{"compound": "low-density non-crystalline InGaZnO4 (mass density 4.75 g/cm³)", "system": "O atom (bonded to 1 In, 1 Ga and 2 Zn; 3.44 Å from the defect) at an O vacancy holding one H (charge +1; as H on metal; the missing O was bonded to 2 In and 1 Ga; nearest metals Ga at 1.9 Å, In at 2.4 Å, In at 2.9 Å, Zn at 3.3 Å and Zn at 4.0 Å)", "method": "DFT (r2SCAN)", "remark": "not checked against measurements; a learned potential made the glass; without the cell's charged background, about 0.2 eV higher per unit of positive charge; with the core hole its sign may differ", "ΔEB(O 1s, initial state) with respect to the pristine-film O average [eV]": 0.20, "ΔEB(O 1s, initial state) with respect to the same site in the defect-free cell [eV]": 0.33}
{"compound": "amorphous In-Ga-Zn-O (In:Ga:Zn = 2:1:1)", "system": "O atom (bonded to 4 In; 2.32 Å from the defect) at an O vacancy holding two H (charge +2; as one H on metal and a hydroxyl; the missing O was bonded to 3 In and 1 Zn; nearest metals Zn at 1.8 Å, In at 2.1 Å, In at 2.4 Å, In at 2.4 Å and Ga at 3.8 Å)", "method": "DFT (r2SCAN)", "remark": "not checked against measurements; a learned potential made the glass; without the cell's charged background, about 0.2 eV higher per unit of positive charge; with the core hole its sign may differ", "ΔEB(O 1s, initial state) with respect to the pristine-film O average [eV]": 0.50, "ΔEB(O 1s, initial state) with respect to the same site in the defect-free cell [eV]": 0.64}
{"compound": "amorphous In-Ga-Zn-O (In:Ga:Zn = 4:2:3)", "system": "O atom (bonded to 1 In, 1 Ga and 1 Zn; 3.68 Å from the defect) at an O vacancy holding one H (charge +1; as H on metal; the missing O was bonded to 2 In and 1 Ga; nearest metals Ga at 1.6 Å, In at 2.1 Å, In at 2.9 Å, In at 3.1 Å and Ga at 3.2 Å)", "method": "DFT (r2SCAN)", "remark": "not checked against measurements; a learned potential made the glass; without the cell's charged background, about 0.2 eV higher per unit of positive charge; with the core hole its sign may differ", "ΔEB(O 1s, initial state) with respect to the pristine-film O average [eV]": -0.48, "ΔEB(O 1s, initial state) with respect to the same site in the defect-free cell [eV]": -0.18}
{"compound": "amorphous In-Ga-Zn-O (In:Ga:Zn = 3:1:2)", "system": "O atom (bonded to 1 In, 1 Ga and 1 Zn; 3.29 Å from the defect) at an O vacancy (charge 0; the missing O was bonded to 3 In; nearest metals In at 1.3 Å, In at 1.9 Å, In at 2.6 Å, In at 3.6 Å and Zn at 3.8 Å)", "method": "DFT (r2SCAN)", "remark": "not checked against measurements; a learned potential made the glass; with the core hole its sign may differ", "ΔEB(O 1s, initial state) with respect to the pristine-film O average [eV]": -0.31, "ΔEB(O 1s, initial state) with respect to the same site in the defect-free cell [eV]": 0.03}
{"compound": "amorphous In-Ga-Zn-O (In:Ga:Zn = 5:1:3)", "system": "O atom (bonded to 3 In and 1 Zn; to 3 In without the defect; 3.92 Å from the defect) at an O vacancy (charge 0; the missing O was bonded to 2 In, 1 Ga and 1 Zn; nearest metals Ga at 1.8 Å, In at 2.1 Å, In at 2.1 Å, Zn at 2.5 Å and Ga at 3.5 Å)", "method": "DFT (r2SCAN)", "remark": "not checked against measurements; a learned potential made the glass; with the core hole its sign may differ", "ΔEB(O 1s, initial state) with respect to the pristine-film O average [eV]": -0.55, "ΔEB(O 1s, initial state) with respect to the same site in the defect-free cell [eV]": 0.25}
{"compound": "amorphous In-Ga-Zn-O (In:Ga:Zn = 5:1:6)", "system": "O atom (bonded to 2 In and 1 Zn; 2.90 Å from the defect) at interstitial H (charge +1; as a hydroxyl; nearest metals Zn at 2.3 Å, Zn at 2.5 Å, In at 2.5 Å, In at 2.7 Å and In at 2.9 Å)", "method": "DFT (r2SCAN)", "remark": "not checked against measurements; a learned potential made the glass; without the cell's charged background, about 0.2 eV higher per unit of positive charge; with the core hole its sign may differ", "ΔEB(O 1s, initial state) with respect to the pristine-film O average [eV]": -0.58, "ΔEB(O 1s, initial state) with respect to the same site in the defect-free cell [eV]": 0.12}
{"compound": "amorphous In-Ga-Zn oxide (In:Ga:Zn = 4:1:1)", "system": "O atom (bonded to 3 In and 1 Zn; 3.05 Å from the defect) at interstitial H (charge -1; as a hydroxyl; nearest metals In at 2.4 Å, Zn at 2.5 Å, In at 2.5 Å, In at 2.8 Å and In at 2.9 Å)", "method": "DFT (r2SCAN)", "remark": "not checked against measurements; a learned potential made the glass; metals trap two of the electrons, and in HSE06 such forms are almost never as stable as charge +1; includes a lasting rearrangement of the glass; without the cell's charged background, about 0.2 eV higher per unit of positive charge; with the core hole its sign may differ", "ΔEB(O 1s, initial state) with respect to the pristine-film O average [eV]": 0.13, "ΔEB(O 1s, initial state) with respect to the same site in the defect-free cell [eV]": 0.05}
{"compound": "amorphous In-Ga-Zn-O (In:Ga:Zn = 1:2:1)", "system": "O atom (neighbours Ga at 1.87 Å (which has 4 O), In at 2.05 Å (4 O), In at 2.22 Å (6 O); 2.31 Å from the defect) at an O vacancy holding one H (charge +1; as H on metal; the missing O was bonded to 3 In and 1 Ga; nearest metals In at 1.9 Å, In at 2.5 Å, In at 2.6 Å, Ga at 2.7 Å and Zn at 3.0 Å)", "method": "DFT (r2SCAN)", "remark": "not checked against measurements; a learned potential made the glass; includes a lasting rearrangement of the glass; without the cell's charged background, about 0.2 eV higher per unit of positive charge; with the core hole its sign may differ", "ΔEB(O 1s, initial state) with respect to the pristine-film O average [eV]": 0.37, "ΔEB(O 1s, initial state) with respect to the same site in the defect-free cell [eV]": 0.85}
{"compound": "a-Ga-Zn-O (cation ratio Ga:Zn = 1:2)", "system": "O atom (bonded to 4 Zn; 3.08 Å from the defect) at an O vacancy holding one H (charge +1; as H on metal; the missing O was bonded to 4 Zn; nearest metals Zn at 1.8 Å, Zn at 2.0 Å, Zn at 2.5 Å, Zn at 3.0 Å and Ga at 3.0 Å)", "method": "DFT (r2SCAN)", "remark": "not checked against measurements; a learned potential made the glass; without the cell's charged background, about 0.2 eV higher per unit of positive charge; with the core hole its sign may differ", "ΔEB(O 1s, initial state) with respect to the pristine-film O average [eV]": 0.06, "ΔEB(O 1s, initial state) with respect to the same site in the defect-free cell [eV]": -0.10}
{"compound": "amorphous In-Ga-Zn-O (In:Ga:Zn = 2:1:2)", "system": "O atom (bonded to 2 In and 2 Zn; 3.76 Å from the defect) at interstitial H (charge +1; as a hydroxyl; nearest metals Ga at 2.3 Å, Ga at 2.5 Å, Zn at 2.7 Å, Ga at 3.3 Å and In at 3.3 Å)", "method": "DFT (r2SCAN)", "remark": "not checked against measurements; a learned potential made the glass; includes a lasting rearrangement of the glass; without the cell's charged background, about 0.2 eV higher per unit of positive charge; with the core hole its sign may differ", "ΔEB(O 1s, initial state) with respect to the pristine-film O average [eV]": 0.15, "ΔEB(O 1s, initial state) with respect to the same site in the defect-free cell [eV]": 0.11}
{"compound": "a-In-Zn-O (cation ratio In:Zn = 1:3)", "system": "O atom (bonded to 4 Zn; to 1 In and 4 Zn without the defect; 2.71 Å from the defect) at interstitial H (charge -1; as H on metal; nearest metals Zn at 1.7 Å, Zn at 1.8 Å, In at 2.7 Å, Zn at 2.7 Å and Zn at 2.9 Å)", "method": "DFT (r2SCAN)", "remark": "not checked against measurements; a learned potential made the glass; usually not the lowest form at this charge; without the cell's charged background, about 0.2 eV higher per unit of positive charge; with the core hole its sign may differ", "ΔEB(O 1s, initial state) with respect to the pristine-film O average [eV]": -0.30, "ΔEB(O 1s, initial state) with respect to the same site in the defect-free cell [eV]": -0.25}
{"compound": "amorphous In-Ga-Zn-O (In:Ga:Zn = 2:2:1)", "system": "O atom (bonded to 2 Ga and 1 Zn; 2.88 Å from the defect) at interstitial H (charge -1; as H on metal; nearest metals Zn at 1.6 Å, In at 2.0 Å, In at 3.3 Å, Ga at 3.4 Å and In at 3.6 Å)", "method": "DFT (r2SCAN)", "remark": "not checked against measurements; a learned potential made the glass; usually not the lowest form at this charge; includes a lasting rearrangement of the glass; without the cell's charged background, about 0.2 eV higher per unit of positive charge; with the core hole its sign may differ", "ΔEB(O 1s, initial state) with respect to the pristine-film O average [eV]": -0.10, "ΔEB(O 1s, initial state) with respect to the same site in the defect-free cell [eV]": -0.27}